First-principles data

When the (O_i + C_Al) complex in alpha-Al2O3 (R-3c) (charge +1, C1 symmetry, local vibrational mode: the 2nd highest of 4, shared by the defect's C and O) is calculated with r2SCAN (remark: its lab check passed, but had no case like this), the harmonic frequency is 1087 1/cm, the harmonic LVM frequency (defect carbon as ¹³C instead of ¹²C) is 1057 1/cm and the harmonic vibrational frequency with ¹⁸O substituted for ¹⁶O at the defect O atom is 1078 1/cm.
We ran r²SCAN+rVV10 on the band of the O-H stretch of OH bonded to Si (3 modes per cell) at the reacting site before the step O-H* + SiMe3Cl → O-SiMe2Cl* + CH4 on (101)-oriented alpha-cristobalite SiO2 with 4.9 Q3 Si-OH surface sites per nm² (1.6 nm² cell) (remark: such values missed their lab check in r2SCAN+rVV10) and found that its mean harmonic wavenumber weighted by IR intensity is 3772 1/cm, its fundamental frequency in the Morse oscillator model is 3582 1/cm and its ν̃_harm with H replaced by ²H is 2747 1/cm.
We ran r²SCAN+rVV10 on the band of the wag of SiH2 bonded to two Si (2 modes per cell) at the reacting site before the step H* + H* → H2(g) (with one atom from each of two neighbouring top atoms that aren't dimerised (SiH-H and SiH-H); each site atom also has an outer H) on H-covered Si(001)-2×1 (2.4 nm² cell) and found that its mean harmonic wavenumber weighted by IR intensity is 662 1/cm and its ν̃_harm with H replaced by ²H is 502 1/cm.
When the band of the symmetric N-H stretch of weakly hydrogen-bonded NH2 bonded to Si (4 modes per cell) at the reacting site after the step N-H* + MoF6 → N-MoF5* + HF on β-Si3N4(0001) with 6.0 NH2 and 6.0 NH per nm² (1.5 nm² cell) is calculated with rev-vdW-DF2 (remark: such values missed their lab check in r2SCAN+rVV10; the product may have lower forms), the mean harmonic wavenumber weighted by IR intensity is 3413 1/cm.
We ran rev-vdW-DF2 on the band of the Si-H stretch of SiH bonded to three C (one mode per cell) at the reacting site before the step H* + H* → H2(g) (at an atom of a step's edge and the lower terrace's nearest (C-H and Si-H); with very narrow terraces) on H-capped, bilayer-stepped (0001) surface of the 4H polytype of SiC (2.6 nm² cell) and found that its harmonic vibrational frequency is 2097 1/cm.
When Zr on Hf's site next to interstitial H in monoclinic HfO2 (P21/c) (charge +1, C1 symmetry, local vibrational mode: the highest of 2, mainly a stretch of O-H) is calculated with r2SCAN, the harmonic frequency is 3488 1/cm, the harmonic LVM frequency ω after D-for-H substitution at the defect is 2536 1/cm and the ¹⁸O-labelled mode wavenumber in the harmonic approximation (label replacing one ¹⁶O at 0.98 Å from the H of the defect) is 3478 1/cm.
We ran r2SCAN on the (C_i + Si_C) complex in diamond (C) (charge -2, Cs symmetry, local vibrational mode: the highest of 2, mainly a stretch of C-C) and found that its harmonic frequency is 1867 1/cm, its harmonic LVM frequency (defect carbon as ¹³C instead of ¹²C) is 1826 1/cm and its ω_harm (¹²C → ¹³C at one C 1.32 Å from defect C) is 1841 1/cm.